[PBE] YSc₂AlN₄ in P2/m, no. 10: θ_D from elastic constants = 755.9 K
[r2SCAN] alpha-Fe: θ_D from elastic constants = 425.5 K [experimental value: Debye temperature = 470 K (α (bcc), ferromagnetic)]
[PBE] ordered Sc₀.₆In₀.₄N in I4/mmm, no. 139: θ_D from elastic constants = 638.4 K
[PET-MAD-S 1.6+D3(BJ) (machine-learned potential)] In₅GaP₂Sb₄ in Cm, no. 8: θ_D from elastic constants = 223.7 K
[PBEsol] ZrTiCN in P4/mmm, no. 123: θ_D from elastic constants = 806.7 K
[r2SCAN] CsKMgTe2 in P-4m2: θ_D from elastic constants = 133.1 K
[PBE] TaFe₃ in Fm3̄m, no. 225: θ_D from elastic constants = 388.2 K
[MACE-MPA-0 (machine-learned potential)] In₂GaSb₂P in Imm2, no. 44: θ_D from elastic constants = 215.9 K
[PET-MAD-S 1.6+D3(BJ) (machine-learned potential)] ordered AlAs₀.₇₅Sb₀.₂₅ in Amm2, no. 38: θ_D from elastic constants = 347.3 K
[PET-OMat-S (machine-learned potential)] In₃P₂As in Imm2, no. 44: θ_D from elastic constants = 270.4 K
[PBEsol] Ga3AlSb4 in P-4m2: θ_D from elastic constants = 262.1 K
[PBEsol] ordered ZnSe₀.₂₅Te₀.₇₅ in P4̄m2, no. 115: θ_D from elastic constants = 233.2 K